Calculations on the (010) surface of Al4GaPAs4 in #44 (10.0 Å slab) with r2SCAN+D3(BJ) yield a calculated smallest direct gap of 1.732 eV.
With DFT-r2SCAN, we obtain for ZnHgSe2 in #8 a volume of 25.9 Å³ per atom.